RPA (GPAW, free layers: 2, layers: 4) run on oxygen on Ti(0001) finished: adsorption energy of oxygen at a coverage of 1/4 ML = -5.92 eV, adsorption energy of oxygen on increasing the coverage from 1/4 to 1/2 ML = -5.64 eV, E_ads(O) from 1/2 to 1 ML = -4.85 eV
RPA (VASP) run on oxygen on Os(0001) finished: adsorption energy of oxygen at a coverage of 1/4 ML = -2.46 eV, adsorption energy of oxygen on increasing the coverage from 1/4 to 1/2 ML = -2.20 eV, E_ads(O) from 1/2 to 1 ML = -1.44 eV
PET-MAD (a learned potential) run on atomic oxygen on a +5% strained Rh(111) surface finished: adsorption energy of oxygen at a coverage of 1/4 ML = -3.33 eV, adsorption energy of oxygen on increasing the coverage from 1/4 to 1/2 ML = -2.72 eV, E_ads(O) from 1/2 to 1 ML = -1.99 eV, perpendicular stretch frequency ν⊥ of O adatoms at 1/4 ML = 450 cm-1
PET-MAD (a learned potential) run on atomic oxygen on a -2% strained W(110) surface finished: adsorption energy of oxygen at a coverage of 1/4 ML = -4.74 eV, adsorption energy of oxygen on increasing the coverage from 1/4 to 1/2 ML = -4.93 eV, E_ads(O) from 1/2 to 1 ML = -4.31 eV, perpendicular stretch frequency ν⊥ of O adatoms at 1/4 ML = 519 cm-1
PET-MAD (a learned potential) run on atomic oxygen on the Os monolayer supported on Ag/Pd(111) finished: adsorption energy of oxygen at a coverage of 1/4 ML = -4.57 eV, adsorption energy of oxygen on increasing the coverage from 1/4 to 1/2 ML = -3.66 eV, E_ads(O) from 1/2 to 1 ML = -2.92 eV, perpendicular stretch frequency ν⊥ of O adatoms at 1/4 ML = 529 cm-1
PET-MAD (a learned potential) run on oxygen on a monolayer of V on Fe on V(110) at -4.8% strain finished: adsorption energy of oxygen at a coverage of 1/4 ML = -5.88 eV, adsorption energy of oxygen on increasing the coverage from 1/4 to 1/2 ML = -5.21 eV, E_ads(O) from 1/2 to 1 ML = -4.20 eV, perpendicular stretch frequency ν⊥ of O adatoms at 1/4 ML = 568 cm-1
r²SCAN (our DFT code) run on oxygen on Ni(111) finished: adsorption energy of oxygen at a coverage of 1/4 ML = -2.41 eV, adsorption energy of oxygen on increasing the coverage from 1/4 to 1/2 ML = -1.70 eV, E_ads(O) from 1/2 to 1 ML = 0.0172 eV, perpendicular stretch frequency ν⊥ of O adatoms at 1/4 ML = 514 cm-1
PET-MAD (a learned potential) run on atomic oxygen on a +3.5% strained Ir(111) surface finished: adsorption energy of oxygen at a coverage of 1/4 ML = -3.06 eV, adsorption energy of oxygen on increasing the coverage from 1/4 to 1/2 ML = -2.30 eV, E_ads(O) from 1/2 to 1 ML = -1.24 eV, perpendicular stretch frequency ν⊥ of O adatoms at 1/4 ML = 433 cm-1
r²SCAN (VASP) run on oxygen adsorbed on a single atomic layer of titanium on silver (111) finished: adsorption energy of oxygen at a coverage of 1/4 ML = -6.49 eV, Φ(1/4 ML) − Φ(clean) = 0.033 eV, perpendicular stretch frequency ν⊥ of O adatoms at 1/4 ML = 423 cm-1
RPA (VASP) run on oxygen on a monolayer of Ir on Pt on Pd(111) finished: adsorption energy of oxygen at a coverage of 1/4 ML = -1.85 eV
HSE06 (our DFT code) run on atomic oxygen on a +1.5% strained Pd(111) surface finished: adsorption energy of oxygen at a coverage of 1/4 ML = -1.29 eV, adsorption energy of oxygen on increasing the coverage from 1/4 to 1/2 ML = -0.725 eV, E_ads(O) from 1/2 to 1 ML = 0.852 eV, Φ(1/4 ML) − Φ(clean) = 0.67 eV
PET-MAD (a learned potential) run on oxygen on -0.5%-strained Al_ML/Nb(110) finished: adsorption energy of oxygen at a coverage of 1/4 ML = -5.58 eV, adsorption energy of oxygen on increasing the coverage from 1/4 to 1/2 ML = -5.55 eV, E_ads(O) from 1/2 to 1 ML = -6.03 eV, perpendicular stretch frequency ν⊥ of O adatoms at 1/4 ML = 338 cm-1
PET-MAD (a learned potential) run on oxygen on +4.5%-strained Pt_ML/Os(0001) finished: adsorption energy of oxygen at a coverage of 1/4 ML = -1.92 eV, adsorption energy of oxygen on increasing the coverage from 1/4 to 1/2 ML = -1.40 eV, E_ads(O) from 1/2 to 1 ML = -0.488 eV, perpendicular stretch frequency ν⊥ of O adatoms at 1/4 ML = 373 cm-1
the mean of r²SCAN and BEEF-vdW run on oxygen on Cu(111) at +9% strain finished: adsorption energy of oxygen at a coverage of 1/4 ML = -2.02 eV, adsorption energy of oxygen on increasing the coverage from 1/4 to 1/2 ML = -0.966 eV, E_ads(O) from 1/2 to 1 ML = 0.432 eV, Φ(1/4 ML) − Φ(clean) = 0.90 eV, energy change on swapping the surface and subsurface layers under oxygen = 0.00 eV atom⁻¹
PET-MAD (a learned potential, free layers: 4, layers: 8) run on O/Hf(0001) adsorption system finished: adsorption energy of oxygen at a coverage of 1/4 ML = -7.40 eV, adsorption energy of oxygen on increasing the coverage from 1/4 to 1/2 ML = -7.00 eV, E_ads(O) from 1/2 to 1 ML = -6.52 eV, perpendicular stretch frequency ν⊥ of O adatoms at 1/4 ML = 468 cm-1
BEEF-vdW (VASP) run on O/Tc(0001) adsorption system finished: adsorption energy of oxygen at a coverage of 1/4 ML = -3.44 eV, adsorption energy of oxygen on increasing the coverage from 1/4 to 1/2 ML = -3.23 eV, E_ads(O) from 1/2 to 1 ML = -2.85 eV, Φ(1/4 ML) − Φ(clean) = 0.29 eV
PET-MAD (a learned potential) run on oxygen on a monolayer of Ir on Ir on Pt(111) at +0.6% strain finished: adsorption energy of oxygen at a coverage of 1/4 ML = -2.84 eV, adsorption energy of oxygen on increasing the coverage from 1/4 to 1/2 ML = -2.14 eV, E_ads(O) from 1/2 to 1 ML = -1.23 eV, perpendicular stretch frequency ν⊥ of O adatoms at 1/4 ML = 442 cm-1
PET-MAD (a learned potential) run on oxygen on +2%-strained Pt_ML/Pd/Nb(110) finished: adsorption energy of oxygen at a coverage of 1/4 ML = -2.83 eV, adsorption energy of oxygen on increasing the coverage from 1/4 to 1/2 ML = -2.06 eV, E_ads(O) from 1/2 to 1 ML = -0.992 eV, perpendicular stretch frequency ν⊥ of O adatoms at 1/4 ML = 341 cm-1
PET-MAD (a learned potential) run on O on Pt–Ag–Pt(111) under +2% strain finished: adsorption energy of oxygen at a coverage of 1/4 ML = -2.33 eV, adsorption energy of oxygen on increasing the coverage from 1/4 to 1/2 ML = -1.41 eV, E_ads(O) from 1/2 to 1 ML = -0.0574 eV, perpendicular stretch frequency ν⊥ of O adatoms at 1/4 ML = 413 cm-1
the mean of r²SCAN and BEEF-vdW run on oxygen adsorbed on a single atomic layer of silver on gold (111) finished: adsorption energy of oxygen at a coverage of 1/4 ML = -0.447 eV, adsorption energy of oxygen on increasing the coverage from 1/4 to 1/2 ML = 0.542 eV, E_ads(O) from 1/2 to 1 ML = 1.53 eV, Φ(1/4 ML) − Φ(clean) = 1.1 eV, perpendicular stretch frequency ν⊥ of O adatoms at 1/4 ML = 378 cm-1, energy change on swapping the surface and subsurface layers under oxygen = 0.026 eV atom⁻¹
PET-MAD (a learned potential) run on atomic oxygen on the V monolayer supported on Ru(0001) at a strain of -4.5% finished: adsorption energy of oxygen at a coverage of 1/4 ML = -6.05 eV, adsorption energy of oxygen on increasing the coverage from 1/4 to 1/2 ML = -5.68 eV, E_ads(O) from 1/2 to 1 ML = -4.72 eV, perpendicular stretch frequency ν⊥ of O adatoms at 1/4 ML = 559 cm-1
BEEF-vdW (Quantum ESPRESSO, free layers: 2, layers: 5) run on oxygen on Pt(111) at +2% strain finished: adsorption energy of oxygen at a coverage of 1/4 ML = -1.23 eV, adsorption energy of oxygen on increasing the coverage from 1/4 to 1/2 ML = -0.767 eV, Φ(1/4 ML) − Φ(clean) = 0.26 eV, perpendicular stretch frequency ν⊥ of O adatoms at 1/4 ML = 402 cm-1
HSE06 (our DFT code) run on atomic oxygen on the Al monolayer supported on V/Ti(0001) at a strain of -4.5% finished: adsorption energy of oxygen at a coverage of 1/4 ML = -4.21 eV, adsorption energy of oxygen on increasing the coverage from 1/4 to 1/2 ML = -4.39 eV, E_ads(O) from 1/2 to 1 ML = -5.12 eV, Φ(1/4 ML) − Φ(clean) = -0.17 eV
RPA (VASP) run on oxygen on Al(111) finished: adsorption energy of oxygen at a coverage of 1/4 ML = -4.39 eV, adsorption energy of oxygen on increasing the coverage from 1/4 to 1/2 ML = -4.90 eV
r²SCAN (VASP, four layers) run on O/Re(0001) adsorption system finished: adsorption energy of oxygen at a coverage of 1/4 ML = -3.72 eV, adsorption energy of oxygen on increasing the coverage from 1/4 to 1/2 ML = -3.58 eV, Φ(1/4 ML) − Φ(clean) = 0.11 eV, perpendicular stretch frequency ν⊥ of O adatoms at 1/4 ML = 551 cm-1
PET-MAD (a learned potential) run on oxygen on +0.8%-strained Ti_ML/Rh/Ir(111) finished: adsorption energy of oxygen at a coverage of 1/4 ML = -6.50 eV, adsorption energy of oxygen on increasing the coverage from 1/4 to 1/2 ML = -6.50 eV, E_ads(O) from 1/2 to 1 ML = -5.82 eV, perpendicular stretch frequency ν⊥ of O adatoms at 1/4 ML = 515 cm-1
HSE06 (VASP) run on oxygen on +2%-strained Ti_ML/Re(0001) finished: adsorption energy of oxygen at a coverage of 1/4 ML = -7.08 eV
PET-MAD (a learned potential, free layers: 1) run on atomic oxygen on a -1% strained Th(111) surface finished: adsorption energy of oxygen at a coverage of 1/4 ML = -6.22 eV, adsorption energy of oxygen on increasing the coverage from 1/4 to 1/2 ML = -6.31 eV, E_ads(O) from 1/2 to 1 ML = -6.43 eV, perpendicular stretch frequency ν⊥ of O adatoms at 1/4 ML = 366 cm-1
PET-MAD (a learned potential) run on oxygen on -4.8%-strained Pt_ML/Ir/Au(111) finished: adsorption energy of oxygen at a coverage of 1/4 ML = -2.27 eV, adsorption energy of oxygen on increasing the coverage from 1/4 to 1/2 ML = -1.66 eV, E_ads(O) from 1/2 to 1 ML = -0.642 eV, perpendicular stretch frequency ν⊥ of O adatoms at 1/4 ML = 471 cm-1
the mean of r²SCAN and BEEF-vdW run on oxygen on a monolayer of Al on Os on Pd(111) finished: adsorption energy of oxygen at a coverage of 1/4 ML = -4.78 eV, adsorption energy of oxygen on increasing the coverage from 1/4 to 1/2 ML = -4.78 eV, E_ads(O) from 1/2 to 1 ML = -5.20 eV, Φ(1/4 ML) − Φ(clean) = 0.27 eV, perpendicular stretch frequency ν⊥ of O adatoms at 1/4 ML = 466 cm-1, energy change on swapping the surface and subsurface layers under oxygen = 0.42 eV atom⁻¹
the mean of r²SCAN and BEEF-vdW run on atomic oxygen on a -1.2% strained Be(0001) surface (remark: the structure didn't stay intact) finished: adsorption energy of oxygen at a coverage of 1/4 ML = -3.85 eV, adsorption energy of oxygen on increasing the coverage from 1/4 to 1/2 ML = -3.51 eV, E_ads(O) from 1/2 to 1 ML = -0.94 eV, perpendicular stretch frequency ν⊥ of O adatoms at 1/4 ML = 505 cm-1, energy change on swapping the surface and subsurface layers under oxygen = 0.00 eV atom⁻¹
PET-MAD (a learned potential) run on O on Ni/Ni/Pd(111) (ε = +1.5%) finished: adsorption energy of oxygen at a coverage of 1/4 ML = -3.99 eV, adsorption energy of oxygen on increasing the coverage from 1/4 to 1/2 ML = -3.56 eV, E_ads(O) from 1/2 to 1 ML = -2.57 eV, perpendicular stretch frequency ν⊥ of O adatoms at 1/4 ML = 377 cm-1